DFT results

r²SCAN gives Tl2Zr(AsO4)2 [#147] an As-site V_zz of -5.08 ×10²¹ V/m², an arsenic electric field gradient (EFG) asymmetry parameter of 0.00, a magnitude of C_Q(As) of 38.2 MHz and a highest-frequency As NQR line of 19.1 MHz.
r²SCAN gives Ti2Pt3Cu2 [#12] a Ti-site V_zz of 2.46 ×10²¹ V/m², a titanium electric field gradient (EFG) asymmetry parameter of 0.02, a magnitude of C_Q(Ti) of 14.7 MHz, a highest-frequency Ti NQR line of 3.15 MHz, a Cu-site V_zz of -2.57 ×10²¹ V/m² and a copper electric field gradient (EFG) asymmetry parameter of 0.48.